Computed values

With r2SCAN, we obtain for interstitial Au in GaAl7N8 [Cm] (an ordered alloy) (remark: this charge state isn't settled) a Bader charge of the Au atom (defect charge +2) of 0.04 e.